According to r²SCAN, Ba3Au3Zn2 (Cmcm) has a real dielectric function ε1(633 nm) of -8.3 and an imaginary part of the dielectric function at 633 nm of 12. At the r²SCAN level, SrPmAl3O7 (Cmm2) shows an energy separation between the two highest valence bands of 0.05 eV. According to r²SCAN, YZrFe4Si4 (P4/mmm) has a local magnetic moment on Zr of 0.05 μB and a local magnetic moment on Fe of 2.58 μB. According to r²SCAN, the 189Os Mössbauer parameters of Ti6Os7Al16 (Fm-3m) has an average isomer shift relative to a ¹⁸⁹Ir source of -0.59 mm/s. According to r²SCAN, YPt2ZnAl (I-4m2) has a Fermi-level density of states of 0.43 per eV per atom. At the r²SCAN level, ErRh3Si2 (P6/mmm) shows a heat of formation of -1.08 eV/atom. At the r²SCAN shifted to the HSE06 gap level, TlIrF6 (R-3m) shows a refractive index perpendicular to the c axis at 589 nm of 1.87 and an index of refraction along c at a wavelength of 589 nm of 1.71. At the r²SCAN level, Ba2GeSi2 (C2/m) shows a L* (CIELAB colour) of 69, an a* coordinate in CIELAB color space of 4, a color parameter b* of -2 and a CIELAB chroma of 4. At the r²SCAN+U level, CuNiF4 (P21/c) shows a bulk-to-shear modulus ratio of 2.90, a compressional wave velocity of 5.83 km s⁻¹, a transverse acoustic velocity of 2.83 km s⁻¹, a Debye velocity of 3.18 km s⁻¹, a Debye temperature θD of 424 K and a glass limit of κ_lat of 1.3 W/(m K). At the r²SCAN level, Ti5VZn4 (P4/mmm) (remark: With all its spins parallel, the crystal lies 65 meV per spin above this order in r2SCAN, which is far less than in the model. So its spins don't follow the model, and none of these values can be relied on) shows a mean local plus induced spin moment per V atom of 2.38 μB. At the r²SCAN level, Hf4CuIn (P4/mmm) shows an imaginary part of the interband dielectric function at 0.5 eV of 44, an imaginary part of the interband dielectric function at 0.75 eV of 25, an imaginary part of the interband dielectric function at 1 eV of 35, an imaginary part of the interband dielectric function at 1.25 eV of 30, an imaginary part of the interband dielectric function at 1.5 eV of 25 and an imaginary part of the interband dielectric function at 2 eV of 26. At the r²SCAN level, La3RhIn3Pb2 (P-62m) shows an imaginary part of the interband dielectric function at 0.5 eV of 15, an imaginary part of the interband dielectric function at 0.75 eV of 21, an imaginary part of the interband dielectric function at 1 eV of 26, an imaginary part of the interband dielectric function at 1.25 eV of 32, an imaginary part of the interband dielectric function at 1.5 eV of 25 and an imaginary part of the interband dielectric function at 2 eV of 20. According to r²SCAN, BaCa2Mg9 (R-3m) has a L* (CIELAB colour) of 87, an a* coordinate in CIELAB color space of 0.00, a color parameter b* of 2 and a CIELAB chroma of 2. According to r²SCAN, LaScAl (P4/nmm) has a ρ × λ (worst axis) of 51.3 ×10⁻¹⁶ Ω m² and a degree of transport spin polarisation of 10 %. According to r²SCAN+rVV10, In2S3 (Imm2) has an electron effective mass for density of states calculations of 0.21 m_e, a 300 K effective density of conduction-band states NC of 2.4e+18 cm⁻³, an energy offset of the second conduction band from the first of 2.02 eV, a hole effective mass of 1.2 m_e, a DOS effective mass m*_DOS (holes) of 2.2 m_e and a Nv at 300 K of 8.3e+19 cm⁻³. According to r²SCAN+rVV10, ordered LaSe1.75S0.25 (P1) has a K0 of 70 GPa.